DFT results

compound & symmetry & case & method & result \\
\hline
Cd2SiO4 & Fddd & - & r2SCAN & wavenumber of the lowest-lying optical phonon at the Brillouin zone centre (negative if imaginary) 72.32 cm^-1; Tr(κL)/3 at 300 K 3.824 W/mK; isotopically pure lattice thermal conductivity κ_pure at 300 K, averaged over x, y and z 3.850 W/mK \\
hexagonal SnHgSe2 & #186 & - & LDA & wavenumber of the lowest-lying optical phonon at the Brillouin zone centre (negative if imaginary) 14.67 cm^-1 \\
HfW & Fd-3m & - & PBEsol & wavenumber of the lowest-lying optical phonon at the Brillouin zone centre (negative if imaginary) 118.0 cm^-1 \\
trigonal Sn3S2Se4 & #164 & - & rVV10 & wavenumber of the lowest-lying optical phonon at the Brillouin zone centre (negative if imaginary) 20.80 cm^-1 \\
MgHgC4N4S4 & I-4 & - & PBEsol & wavenumber of the lowest-lying optical phonon at the Brillouin zone centre (negative if imaginary) 35.09 cm^-1; average electronic part of the relative permittivity 3.286; orientationally averaged refractive index in the long-wavelength limit 1.813; ne − no -0.143 \\
orthorhombic CuSiSO2 & #26 & - & rVV10 & wavenumber of the lowest-lying optical phonon at the Brillouin zone centre (negative if imaginary) 57.91 cm^-1 \\
tetragonal CdZnSnSe4 & #82 & +1% biaxial strain parallel to (001) & PBEsol & wavenumber of the lowest-lying optical phonon at the Brillouin zone centre (negative if imaginary) 56.97 cm^-1 \\
trigonal Cd5HgS4Se2 & #164 & - & PBEsol & wavenumber of the lowest-lying optical phonon at the Brillouin zone centre (negative if imaginary) -97.59 cm^-1 \\
monoclinic Ta2Se3 & #11 & +1.2% biaxial strain parallel to (100) & PBEsol & wavenumber of the lowest-lying optical phonon at the Brillouin zone centre (negative if imaginary) 75.74 cm^-1 \\
RuCuSn & P4/nmm & - & PBEsol & wavenumber of the lowest-lying optical phonon at the Brillouin zone centre (negative if imaginary) 72.19 cm^-1 \\
rhombohedral ZnLa2VO6 & #148 & - & HSE06 & wavenumber of the lowest-lying optical phonon at the Brillouin zone centre (negative if imaginary) -242.6 cm^-1 \\
CaSWO6 & P3 & - & PBEsol & wavenumber of the lowest-lying optical phonon at the Brillouin zone centre (negative if imaginary) 118.1 cm^-1; average electronic part of the relative permittivity 3.731; orientationally averaged refractive index in the long-wavelength limit 1.932; ne − no -0.303 \\
PbO2 & I41/amd & +3% biaxial strain in the (100) plane, other dimensions held & PET-MAD-S 1.6 (machine-learned potential) & wavenumber of the lowest-lying optical phonon at the Brillouin zone centre (negative if imaginary) 81.55 cm^-1 \\
trigonal W2Se3Te & #156 & +3% biaxial strain parallel to (0001) & r2SCAN+rVV10 & wavenumber of the lowest-lying optical phonon at the Brillouin zone centre (negative if imaginary) 21.11 cm^-1 \\
tetragonal Hf4CN3 & #123 & - & MACE-MPA-0 (machine-learned potential) & wavenumber of the lowest-lying optical phonon at the Brillouin zone centre (negative if imaginary) 92.03 cm^-1 \\
cubic Cs2LiAlCl6 & #225 & +2.25% biaxial strain in (111), no Poisson relaxation & PBEsol & wavenumber of the lowest-lying optical phonon at the Brillouin zone centre (negative if imaginary) 33.32 cm^-1 \\
FePdCu2 & P4mm & -1% uniaxial strain along [100] & MACE-MPA-0 (machine-learned potential) & wavenumber of the lowest-lying optical phonon at the Brillouin zone centre (negative if imaginary) 106.0 cm^-1 \\
rhombohedral Ge3Te4 & #166 & - & r2SCAN+rVV10 & wavenumber of the lowest-lying optical phonon at the Brillouin zone centre (negative if imaginary) 23.68 cm^-1 \\
trigonal TiSnPtSe6 & #156 & - & HSE06+D3(BJ) & wavenumber of the lowest-lying optical phonon at the Brillouin zone centre (negative if imaginary) 26.93 cm^-1 \\
tetragonal CdCo2P2 & #139 & +1.5% biaxial strain parallel to (100) & PBEsol & wavenumber of the lowest-lying optical phonon at the Brillouin zone centre (negative if imaginary) 109.2 cm^-1 \\
Cs3AuF6 & P-1 & at 4 GPa & r2SCAN & wavenumber of the lowest-lying optical phonon at the Brillouin zone centre (negative if imaginary) 39.17 cm^-1 \\
triclinic AgSiF6 & #2 & - & HSE06 & wavenumber of the lowest-lying optical phonon at the Brillouin zone centre (negative if imaginary) 62.14 cm^-1 \\
cubic Ba2CuSeO6 & #225 & - & PET-OMat-S (machine-learned potential) & wavenumber of the lowest-lying optical phonon at the Brillouin zone centre (negative if imaginary) -69.31 cm^-1 \\
monoclinic Cu2ZnSiSSe3 & #8 & -0.8% biaxial strain parallel to (001) & r2SCAN & wavenumber of the lowest-lying optical phonon at the Brillouin zone centre (negative if imaginary) 68.50 cm^-1 \\